Simulation summary

1. titanium at the Σ5 (210)[001] symmetric tilt grain boundary in bcc molybdenum, area per solute atom of 0.89 nm²: r²SCAN (remark: not checked against measurements) free-surface segregation energy, ΔE_seg^FS, relative to substitutional solute in bulk Mo, for the lowest-energy site on either fracture surface (negative = segregation favored) -0.24 eV